TiMo5 (P2/m), (100) surface, 8.3 Å film
functional: DFT-PBE
calculated band gap: 0.00 eV

InSc3N4 (Pmm2), under +2% of biaxial strain in the (001) plane ({10-10} on the underlying hexagonal axes)
functional: DFT-PBE
lattice constant a: 3.819 Å
lattice constant b: 4.669 Å
lattice constant c: 6.351 Å